bare molybdenum (110) substrate, band of the up-and-down vibration of H bonded to three Mo (mixed with the in-plane vibration of H bonded to three Mo; one mode per cell) at the reacting site after the step AlHMe2 → AlMe2* + H*, 1.1 nm² supercell by r2SCAN+rVV10 (remark: not checked against measurements; the product may have lower forms) => IR intensity per cell with the field normal to the surface 0.2 km/mol
monoclinic HfO2 (P21/c), Bi on Hf's site, charge 0, spin 1/2, about C1 symmetry, nucleus: Bi with 7 O at 2.12 to 2.41 Å, part of the defect and with the most spin by PBEsol on HSE06 geometries (remark: this charge is never the stable one) => spin-up minus spin-down electron count in the atom's Voronoi cell 0.208 electrons